DFT results

Within GGA-PBEsol, ZrYC2 in P4/mmm is found to have a ρph(300 K) in the ab plane of 11.17 uOhm cm, a c-axis electron-phonon resistivity at 300 K of 12.90 uOhm cm and an electron mean free path (EMFP) at 300 K of 9.339 nm.